Calculated properties

According to HSE06, the (100) surface plane of MgHfZn (space group P4/nmm, no. 129) (6.4 Å slab) has a calculated VBM–CBM gap of 0.00 eV. According to r2SCAN+rVV10+SOC, TaRuPt2 (space group P4/mmm, no. 123) has a DOS near EF (about ±0.4 eV) of 0.501 states/eV per atom. At the LDA level, ZrZnInAl (space group Pmmm, no. 47) shows a DOS near EF (about ±0.4 eV) of 0.284 states/eV per atom. According to PBEsol, Ti3Ag4 (space group I4/mmm, no. 139) has a DOS near EF (about ±0.4 eV) of 0.659 states/eV per atom, a DOS spin polarization near EF of 8.02 % and a largest local magnetic moment (spin contribution) of 0.497 μ_B. According to SevenNet-0 (machine-learned potential), the (100) surface plane of ScPd4Au3 (space group I4/mmm, no. 139) (8.2 Å slab) has a specific surface energy of 1.24 J m⁻². According to LDA, Cs2TlCl5 (space group I4mm) (remark: doubtful: it includes the strain energy of another functional's geometry) has a formation energy from the elements of -1.67 eV atom⁻¹. According to HSE06, Ti8Cd2CuAg (space group Pmm2) (remark: doubtful: it includes the strain energy of another functional's geometry) has a formation energy from the elements of -0.04 eV atom⁻¹. At the r2SCAN+SOC level, Pb substituting for As in LaRhAsO (space group P4/nmm) (1 in 8) shows a DOS near EF (about ±0.4 eV) of 0.397 states/eV per atom. According to PBEsol, the (110) surface plane of MgPtNiAl (space group F-43m, no. 216) (12.8 Å slab) has a specific surface energy of 1.41 J m⁻². According to SOGGA, Na_Li in LiCl2 (space group P-1, no. 2) (1 of 8 replaced) (remark: doubtful: it includes the strain energy of another functional's geometry) has a substitutional energy of 0.21 eV. According to PBEsol, the (110) surface plane of V4MoMn5 (space group P4/mmm, no. 123) (4.0 Å slab) has an E_vac − EF of 4.68 eV. According to BEEF-vdW, the (10-10) surface plane of Ti3Co2Cu (space group P-3m1, no. 164) (10.9 Å slab) has a magnetization M of 0.04 Bohr magnetons per atom.